Crystal  Space group  Case  Method  Remark  Result
ordered HgSe<sub>0.5</sub>Te<sub>0.5</sub> (11-20) surface  No. 160  9.1 Å slab  r²SCAN  -  surface energy per unit area 0.1 J/m2
CaAg (100) surface  No. 63  6.1 Å slab  GGA-PBEsol  -  workfunction 3.3 eV
Co2As  Pnma  -  GGA-PBEsol  -  DOS near E<sub>F</sub> (about ±0.4 eV) 0.925 states/eV per atom; spin polarization near the Fermi level -14.97 %; largest local spin magnetic moment μ<sub>spin</sub> 0.226 μ_B
Si2CGe  Pmn21  -  r²SCAN  -  DOS near E<sub>F</sub> (about ±0.2 eV) 0.106 states/eV per atom
titanium monoaluminide (TiAl)  No. 47  (110) surface plane, 7.1 Å slab  AM05  -  workfunction 3.9 eV
rutile chromium(IV) oxide (100) surface  No. 136  4.4 Å slab  GGA-PBE  -  DOS near E<sub>F</sub> (about ±0.2 eV) 0.328 states/eV per atom; spin polarization near the Fermi level 100 %; largest local spin magnetic moment μ<sub>spin</sub> 2.067 μ_B
Al<sub>2</sub>B<sub>3</sub>N<sub>5</sub> (100) surface  No. 5  6.3 Å slab  HSE06@PBE  -  computed E<sub>g</sub>^dir 4.744 eV
ordered W<sub>0.25</sub>Mo<sub>0.75</sub>S<sub>2</sub>  No. 6  free-standing 2D crystal, 2 layers thick  LDA  doubtful  E<sub>vac</sub> − E<sub>VBM</sub> 5.5 eV
boron nitride (BN)  No. 187  free-standing 2D crystal, 1-layer-thick film  HSE06@PBE  -  E<sub>vac</sub> − E<sub>VBM</sub> 6.6 eV
thallium arsenic selenide (Tl<sub>3</sub>AsSe<sub>3</sub>)  No. 160  (11-20) surface plane, 9.8 Å slab  PET-MAD-S 1.6 (machine-learned potential)  -  surface energy per unit area 0.2 J/m2
AuSn4  Ccce  (110) surface, 11.4 Å film  LDA  -  surface energy per unit area 0.6 J/m2
YAgF<sub>4</sub>  No. 166  lead atom occupying an yttrium lattice site (Pb<sub>Y</sub>), 1 of 4 replaced  PET-OMat-S (machine-learned potential)  -  substitution energy E<sub>sub</sub> 7.8 eV